DFT results

Task: estimate the MACE-MPA-0 (machine-learned potential) result for MgPb₄S₄Se (space group C2/m).
Answer: Hill-averaged shear modulus G_H 22.85 GPa, E_Hill 57.11 GPa, ν_H 0.250, longitudinal sound velocity v_l (polycrystalline) 3.190 km s⁻¹, S-wave velocity of the polycrystalline material 1.842 km s⁻¹ and Debye characteristic temperature from elastic data 205.1 K

Q: What does PET-MAD-S 1.6+D3(BJ) (machine-learned potential) give for In₂S₃Te₂ (space group C2/m)?
A: The Hill-averaged shear modulus G_H is 11.15 GPa, the E_Hill is 28.88 GPa, the highest zone-center phonon frequency of the computed cell is 301.6 cm⁻¹ and the ν_H is 0.295.

Task: estimate the DFT (PBEsol) result for FrK2F3 (space group P-3m1).
Answer: Hill-averaged shear modulus G_H 14.98 GPa, E_Hill 38.33 GPa, c11 48.43 GPa and c12 18.41 GPa

Q: What does PET-OMAD-S (machine-learned potential) give for Mo₈Ru (space group I4/mmm)?
A: The Hill-averaged shear modulus G_H is 83.35 GPa, the E_Hill is 226.2 GPa, the c11 is 392.3 GPa, the c12 is 199.6 GPa, the c13 is 198.5 GPa and the c33 is 396.8 GPa.

Q: What does PET-OMAD-S (machine-learned potential) give for Ru₄Ti₅W (space group P4/mmm)?
A: The Hill-averaged shear modulus G_H is 87.16 GPa, the E_Hill is 228.5 GPa, the c11 is 357.1 GPa, the c12 is 128.9 GPa, the c13 is 120.3 GPa and the c33 is 360.0 GPa.

Task: estimate the PET-OMAD-S (machine-learned potential) result for Pd2CuSn4 (space group R-3m).
Answer: Hill-averaged shear modulus G_H 27.68 GPa, E_Hill 75.45 GPa, c11 117.8 GPa, c12 80.28 GPa, c13 70.22 GPa and c33 149.8 GPa

Q: What does SevenNet-l3i5 (machine-learned potential) give for BaMnWO6 (space group P312)?
A: The Hill-averaged shear modulus G_H is 36.74 GPa, the E_Hill is 96.42 GPa, the c11 is 172.0 GPa, the c12 is 80.41 GPa, the c13 is 46.11 GPa and the c33 is 111.9 GPa.

Task: estimate the PET-OMat-S (machine-learned potential) result for Nb₂O₈TiV (space group Imm2).
Answer: Hill-averaged shear modulus G_H 79.68 GPa, E_Hill 206.5 GPa, ν_H 0.296, longitudinal sound velocity v_l (polycrystalline) 7.525 km s⁻¹, S-wave velocity of the polycrystalline material 4.050 km s⁻¹ and Debye characteristic temperature from elastic data 592.1 K

Q: What does MACE-MPA-0 (machine-learned potential) give for As₂Nb₃P (space group Imm2)?
A: The Hill-averaged shear modulus G_H is 99.53 GPa, the E_Hill is 255.0 GPa, the ν_H is 0.281, the longitudinal sound velocity v_l (polycrystalline) is 6.571 km s⁻¹, the S-wave velocity of the polycrystalline material is 3.627 km s⁻¹ and the Debye characteristic temperature from elastic data is 469.7 K.

Q: What does DFT (r2SCAN) give for AlCdInO₄ (space group Imma)?
A: The Hill-averaged shear modulus G_H is 62.00 GPa, the E_Hill is 165.1 GPa, the alloy formation enthalpy from the Fd3̄m parent compounds CdIn₂O₄ and CdAl₂O₄ is 33.87 meV/atom, the ν_H is 0.331, the longitudinal sound velocity v_l (polycrystalline) is 6.272 km s⁻¹ and the S-wave velocity of the polycrystalline material is 3.150 km s⁻¹.

Q: What does SevenNet-l3i5 (machine-learned potential) give for Pt₃Sc₂Sn (space group P3̄m1)?
A: The Hill-averaged shear modulus G_H is 18.18 GPa, the E_Hill is 52.24 GPa, the c11 is 192.8 GPa, the c12 is 126.6 GPa, the c13 is 104.4 GPa and the c33 is 188.4 GPa.

Task: estimate the PET-OMat-S (machine-learned potential) result for In₂Zn₄Zr₃ (space group C2/m).
Answer: Hill-averaged shear modulus G_H 61.82 GPa, E_Hill 152.4 GPa, ν_H 0.233, longitudinal sound velocity v_l (polycrystalline) 4.895 km s⁻¹, S-wave velocity of the polycrystalline material 2.889 km s⁻¹ and Debye characteristic temperature from elastic data 356.8 K

Q: What does DFT (PBEsol) give for 9R-BaO₃Si?
A: The Hill-averaged shear modulus G_H is 93.25 GPa, the E_Hill is 231.0 GPa, the c11 is 272.9 GPa, the c12 is 97.02 GPa, the c13 is 46.00 GPa and the c33 is 408.2 GPa.

Q: What does PET-OMat-S (machine-learned potential) give for ZnInAsTe (space group R3m)?
A: The Hill-averaged shear modulus G_H is 23.21 GPa, the E_Hill is 59.24 GPa, the c11 is 81.36 GPa, the c12 is 29.64 GPa, the c13 is 22.25 GPa and the c33 is 86.49 GPa.

Task: estimate the MACE-MPA-0 (machine-learned potential) result for GaIn₃Mg₂O₈ (space group R3m).
Answer: Hill-averaged shear modulus G_H 61.11 GPa, E_Hill 159.0 GPa, c11 225.8 GPa, c12 94.57 GPa, c13 83.49 GPa and c33 223.6 GPa

Task: estimate the MACE-MPA-0 (machine-learned potential) result for C₄GaHf₈InTe₂ (space group Imm2).
Answer: Hill-averaged shear modulus G_H 86.03 GPa, E_Hill 217.7 GPa, highest zone-center phonon frequency of the computed cell 488.0 cm⁻¹, alloy formation enthalpy from the P6̄m2 parent compounds Hf₄GaC₂Te and Hf₄InC₂Te 8.313 meV/atom, ν_H 0.266 and longitudinal sound velocity v_l (polycrystalline) 4.846 km s⁻¹

Task: estimate the PET-OMat-S (machine-learned potential) result for Al₂Cu₃Ni₃ (space group P3m1).
Answer: Hill-averaged shear modulus G_H 57.36 GPa, E_Hill 151.8 GPa, c11 209.5 GPa, c12 114.8 GPa, c13 92.10 GPa and c33 272.5 GPa

Q: What does SevenNet-0 (machine-learned potential) give for Ir5InGa4 (space group P4/mmm)?
A: The Hill-averaged shear modulus G_H is 21.17 GPa, the E_Hill is 61.29 GPa, the c11 is 211.6 GPa, the c12 is 180.5 GPa, the c13 is 187.4 GPa and the c33 is 237.4 GPa.

Q: What does SevenNet-0 (machine-learned potential) give for GdPd₂Si₂ (space group Fmmm)?
A: The Hill-averaged shear modulus G_H is 38.73 GPa, the E_Hill is 105.3 GPa, the ν_H is 0.359, the longitudinal sound velocity v_l (polycrystalline) is 4.660 km s⁻¹, the S-wave velocity of the polycrystalline material is 2.185 km s⁻¹ and the Debye characteristic temperature from elastic data is 282.3 K.

Task: estimate the PET-MAD-S 1.6+D3(BJ) (machine-learned potential) result for Al₅AsGaP₅ (space group R3).
Answer: Hill-averaged shear modulus G_H 47.20 GPa, E_Hill 118.7 GPa, c11 150.3 GPa, c12 54.41 GPa, c13 36.81 GPa and c33 176.2 GPa

Q: What does PET-OMat-S+D3(BJ) (machine-learned potential) give for GaPt₂SbTi₂ (space group I4̄2d)?
A: The Hill-averaged shear modulus G_H is 56.52 GPa, the E_Hill is 150.4 GPa, the c11 is 204.3 GPa, the c12 is 122.7 GPa, the c13 is 120.2 GPa and the c33 is 199.1 GPa.

Task: estimate the PET-OMat-S (machine-learned potential) result for B₂Ca₂Ru₄SiSn₃ (space group I4mm).
Answer: Hill-averaged shear modulus G_H 60.70 GPa, E_Hill 154.0 GPa, highest zone-center phonon frequency of the computed cell 653.9 cm⁻¹, alloy formation enthalpy from the P4/mmm parent compounds CaRu₂BSi₂ and CaRu₂BSn₂ 6.639 meV/atom, ν_H 0.269 and longitudinal sound velocity v_l (polycrystalline) 5.274 km s⁻¹

Q: What does EAM (force field) give for Ag₃Cu (space group P4/nmm)?
A: The Hill-averaged shear modulus G_H is 33.23 GPa, the E_Hill is 90.89 GPa, the c11 is 167.3 GPa, the c12 is 71.90 GPa, the c13 is 105.3 GPa and the c33 is 131.4 GPa.

Q: What does MACE-MPA-0 (machine-learned potential) give for O₃RuY (space group Pnma)?
A: The Hill-averaged shear modulus G_H is 49.62 GPa, the E_Hill is 137.0 GPa, the ν_H is 0.381, the longitudinal sound velocity v_l (polycrystalline) is 6.182 km s⁻¹, the S-wave velocity of the polycrystalline material is 2.714 km s⁻¹ and the Debye characteristic temperature from elastic data is 401.5 K.